Calculated properties

| compound | symmetry | functional | valence-band hole effective mass within the ab plane [m₀] | m*h,∥c [m₀] |
|---|---|---|---|---|
| EuMg2Sb2 | P-3m1, trigonal | r2SCAN+rVV10 | 1.9 | 38 |